Simulation summary

Calculations on a vacant O site near the amorphous Al2O3/monolayer MoS2 interface (2.6 Å into the amorphous Al2O3 from interface 2, at a site bonded to 3 Al) with HSE06+D3(BJ) (remark: one site in one model; a nearby site is lower; a lower state of another sort isn't counted; not converged with the cell's size; a lower structure may be missing; this method missed its lab check) yield a defect level (+2/+1) above the valence band edge of monolayer MoS2 of 1.74 eV, a (+2/+1) charge transition level relative to the monolayer MoS2 CBM, measured downward of 0.38 eV, an E_t − E_v (+2/+1), a-Al2O3 of 2.76 eV and a trap level (+2/+1) below E_C of a-Al2O3 of 2.68 eV.